We ran r2SCAN meta-GGA on the neutral Mg vacancy (VMg) (next to 3 S and 1 Te) in rhombohedral ordered MgS0.5Te0.5 (R3m) (64-atom supercell, elemental reference states) and found that its formation energy is 4.64 eV.